According to r²SCAN, an O atom (bonded to 3 In; 2.69 Å from the defect) at interstitial H (charge -1; as a hydroxyl; nearest metals In at 2.6 Å, In at 2.7 Å, In at 2.8 Å, In at 3.5 Å and In at 3.6 Å) in a-In$_2$O$_3$ (remark: not checked against measurements; a learned potential made the glass; the structure isn't a minimum in HSE06; it may ionize in a larger cell; metals trap two of the electrons, and in HSE06 such forms are almost never as stable as charge +1; includes a lasting rearrangement of the glass; without the cell's charged background, about 0.2 eV higher per unit of positive charge; with the core hole its sign may differ) has an initial-state ΔBE(O 1s) vs. the O mean in the defect-free film of -0.21 eV and a change in the atom's initial-state O 1s binding energy on introducing the defect of 0.17 eV.
At the r²SCAN level, an O atom (bonded to 3 In; 2.73 Å from the defect) at an O vacancy (charge +2; the missing O was bonded to 3 In and 1 Zn; nearest metals Zn at 2.0 Å, In at 2.4 Å, In at 2.5 Å, In at 2.6 Å and In at 3.3 Å) in amorphous In-Zn oxide (In:Zn = 2:1) (remark: not checked against measurements; a learned potential made the glass; without the cell's charged background, about 0.2 eV higher per unit of positive charge; with the core hole its sign may differ) shows an initial-state ΔBE(O 1s) vs. the O mean in the defect-free film of -0.35 eV and a change in the atom's initial-state O 1s binding energy on introducing the defect of 0.25 eV.
According to r²SCAN, an O atom (bonded to 3 Ga; 3.08 Å from the defect) at an O vacancy (charge 0; the missing O was bonded to 3 Ga; nearest metals Ga at 1.2 Å, Ga at 1.7 Å, Ga at 2.6 Å, Ga at 3.1 Å and Ga at 3.1 Å) in amorphous Ga-Zn oxide (Ga:Zn = 5:1) (remark: not checked against measurements; a learned potential made the glass; includes a lasting rearrangement of the glass; with the core hole its sign may differ) has an initial-state ΔBE(O 1s) vs. the O mean in the defect-free film of 0.00 eV and a change in the atom's initial-state O 1s binding energy on introducing the defect of -0.03 eV.
At the r²SCAN level, an O atom (bonded to 2 In, 1 Ga and 1 Zn; 3.04 Å from the defect) at interstitial H (charge -1; as H on metal; nearest metals In at 1.8 Å, Zn at 2.7 Å, In at 2.9 Å, In at 3.3 Å and Ga at 3.3 Å) in amorphous mixed oxide of indium, gallium and zinc in the atomic proportions 10:1:1 (remark: not checked against measurements; a learned potential made the glass; the structure isn't a minimum in HSE06; usually not the lowest form at this charge; without the cell's charged background, about 0.2 eV higher per unit of positive charge; with the core hole its sign may differ) shows an initial-state ΔBE(O 1s) vs. the O mean in the defect-free film of 0.19 eV and a change in the atom's initial-state O 1s binding energy on introducing the defect of -0.40 eV.
At the r²SCAN level, an O atom (neighbours Ga at 1.81 Å (which has 4 O), Ga at 1.85 Å (4 O), Ga at 1.91 Å (4 O)) in amorphous In-Ga mixed oxide with a molar In-to-Ga ratio of 1:2 (non-defective cell, melt-quench realization 7) (remark: not checked against measurements; a learned potential made the glass) shows an initial-state ΔBE(O 1s) vs. the O mean in the defect-free film of 0.21 eV.
At the r²SCAN level, an O atom (bonded to 2 In and 1 Ga; 3.87 Å from the defect) at an O vacancy (charge +2; the missing O was bonded to 3 In and 1 Ga; nearest metals In at 2.3 Å, Ga at 2.4 Å, In at 2.5 Å, In at 3.2 Å and Ga at 3.5 Å) in amorphous In-Ga mixed oxide with a molar In-to-Ga ratio of 2:1 (remark: not checked against measurements; a learned potential made the glass; without the cell's charged background, about 0.2 eV higher per unit of positive charge; with the core hole its sign may differ) shows an initial-state ΔBE(O 1s) vs. the O mean in the defect-free film of 0.11 eV and a change in the atom's initial-state O 1s binding energy on introducing the defect of 0.18 eV.
At the r²SCAN level, an O atom (bonded to 4 In; 2.89 Å from the defect) at an O vacancy (charge +2; the missing O was bonded to 3 In; nearest metals In at 2.2 Å, In at 2.4 Å, In at 2.7 Å, Zn at 2.9 Å and In at 3.4 Å) in amorphous In-Zn mixed oxide with a molar In-to-Zn ratio of 5:1 (remark: not checked against measurements; a learned potential made the glass; without the cell's charged background, about 0.2 eV higher per unit of positive charge; with the core hole its sign may differ) shows an initial-state ΔBE(O 1s) vs. the O mean in the defect-free film of 0.42 eV and a change in the atom's initial-state O 1s binding energy on introducing the defect of -0.06 eV.
At the r²SCAN level, an O atom (bonded to 1 In, 1 Ga and 1 Zn; to 1 In, 1 Ga and 2 Zn without the defect; 3.30 Å from the defect) at an O vacancy with one H 2.4 Å away (charge -1; as H on metal; the missing O was bonded to 1 In, 1 Ga and 2 Zn; the metals nearest to the vacant site are In at 1.7 Å, In at 1.9 Å, Ga at 2.5 Å, In at 2.5 Å and In at 3.4 Å) in amorphous mixed oxide of indium, gallium and zinc in the atomic proportions 3:2:1 (remark: not checked against measurements; a learned potential made the glass; it may ionize in a larger cell; metals trap two of the electrons, and in HSE06 such forms are almost never as stable as charge +1; without the cell's charged background, about 0.2 eV higher per unit of positive charge; with the core hole its sign may differ) shows an initial-state ΔBE(O 1s) vs. the O mean in the defect-free film of 0.12 eV and a change in the atom's initial-state O 1s binding energy on introducing the defect of -0.42 eV.